{"formula": "BaCa4Se5", "sg": "C2/m", "xc": "DFT (r2SCAN)", "remark": "doubtful", "electron band mass [m_0]": 0.41}
{"formula": "BiO3Sr", "sg": "R3, rhombohedral", "xc": "DFT (LDA)", "electron band mass [m_0]": 2.37}
{"formula": "STeW", "sg": "Pm, monoclinic", "case": "nanosheet, N = 2 layers", "xc": "HSE06+D3", "electron band mass [m_0]": 0.44}
{"formula": "Br6KNaTe", "sg": "P312, trigonal", "xc": "DFT (LDA)", "remark": "doubtful", "electron band mass [m_0]": 1.79}